First-principles data

compound & symmetry & case & method & remark & result \\
\hline
Cs4Ag2PAs & #38 & - & GGA-PBEsol & - & Debye temperature from elastic constants 121.8 K \\
HfZrSn2S8 & #12 & - & rVV10 & - & average DOS within approximately ±0.4 eV of the Fermi level 0.169 states/eV per atom; shear modulus (VRH average) 19.65 GPa; isotropic Young's modulus in the Voigt–Reuss–Hill (VRH) scheme 50.04 GPa; ω_max(Γ) of the simulation cell 317.8 cm-1; ΔE_mix vs. P2/m ZrSnS4 and P2/m HfSnS4 0.172 meV/atom; ν_H 0.273 \\
GeSn9 & R3m & - & GGA-PBEsol & - & average DOS within approximately ±0.2 eV of the Fermi level 0.084 states/eV per atom \\
Ti5Ag & #65 & - & GGA-PBEsol & doubtful & electron-phonon mass enhancement parameter λ 0.943; electronic MFP λ_e (T = 300 K) 1.245 nm \\
Pb4CdSnS6 & P-3m1 & - & HSE & - & computed E_gap 0.8 eV \\
Li3Ag2HgAt6 & #157 & - & PET-MAD-S 1.6 (machine-learned potential) & - & c44 2.24 GPa; ν_H 0.457; polycrystalline longitudinal elastic wave velocity v_l 1.833 km s⁻¹; transverse sound velocity v_t of the polycrystalline aggregate 0.517 km s⁻¹; Debye temperature from elastic constants 51.75 K \\
GaSiCN & #156 & - & r²SCAN & - & heat of formation -0.6 eV/atom \\
NaRhF6 & R-3 & -1.6% biaxial strain in the (0001) plane & r²SCAN & - & average DOS within approximately ±0.2 eV of the Fermi level 0.680 states/eV per atom; spin polarisation in the vicinity of the Fermi level -100 %; maximum local spin moment 1.098 μB \\
TiTa2VC3 & #160 & - & r²SCAN & - & a-axis lattice constant 3.070 Å; unit-cell parameter c 29.71 Å; density ρ 10.21 g/cm^3; average distance from each atom to its closest neighbor 2.126 Å \\
wolframite indium orthotantalate & - & - & HSE & - & heat of formation -2.4 eV/atom \\
Cd4SbAsI2 & #82 & - & r²SCAN & - & atomic volume 36 A^3/atom \\
Cs2ThCl4IBr & Cm & - & HSE & - & a-axis lattice constant 14.35 Å; b 7.831 Å; unit-cell parameter c 6.414 Å; density ρ 3.904 g/cm^3; average distance from each atom to its closest neighbor 2.974 Å; lattice angle β of the conventional cell 92.06 deg \\
V2MoCr & #225 & +1.5% uniaxial strain along [110], other dimensions held & revTPSS & - & computed E_gap 0.0 eV \\
HgZn3S4 & #115 & - & rSCAN & - & atomic volume 21 A^3/atom \\
Rb2GaAlO4 & #82 & - & GGA-PBEsol & - & heat of formation -2.2 eV/atom \\
Hf2ZrS6 & #162 & - & HSE06+D3(BJ) & - & computed E_gap 1.8 eV \\